DFT results

formula  symmetry  case  method  substitution energy E_sub [eV]
In5NAs4  I-4  Hg substituting for In (next to 4 As), 1 in 20  HSE06 hybrid DFT  1.73
RuLa₃  Pnma  copper substituting for ruthenium (Cu_Ru), sublattice concentration 1/8  HSE06 hybrid DFT  0.79
Zn₂Ni₉Ta  P4/mmm  indium substituting for zinc (In_Zn), sublattice concentration 1/8  DFT (PBEsol)  0.27
chalcopyrite InAgS₂  -  molybdenum substituting for silver (Mo_Ag), sublattice concentration 1/8  r2SCAN meta-GGA  2.63
Hg₂Cd₃MgTe₆  P1  indium substituting for mercury (In_Hg) (site 1 of 2), sublattice concentration 1/4  DFT (PBEsol)  0.26
Ga₂In₆Sr  P4/mmm  aluminum substituting for gallium (Al_Ga), sublattice concentration 1/8  r2SCAN meta-GGA  0.35
MoCs₂OBr₅  I4mm  sulfur substituting for oxygen (S_O), sublattice concentration 1/4  r2SCAN meta-GGA  2.27
Al₅GaN₄P₂  P3m1  arsenic substituting for phosphorus (As_P) (next to 4 Al), sublattice concentration 1/8  r2SCAN meta-GGA  0.86